Computed values

Bi1 Sb5 Tl6 in P-4m2, on the lattice of In6Sb5Bi / DFT-PBE / avg. NN distance r_NN: 2.885 Å / average Tl-site bond length (4 nearest neighbors): 2.891 Å
insoluble anhydrite (CaSO4), -4.5% biaxial strain in the (010) plane / DFT (LDA) / E_strain: 30.03 meV per atom / mean biaxial stress (tension positive): -9.659 GPa
HfSn2S5Se, sheet, +0.75% biaxial strain in its plane / HSE06@PBE (remark: doubtful) / E_vac − E_VBM: 6.93 eV
NaAgSe (sodium silver selenide) in Pnma, at 8 GPa / DFT-r2SCAN / cell volume per atom: 18.7 Å^3/atom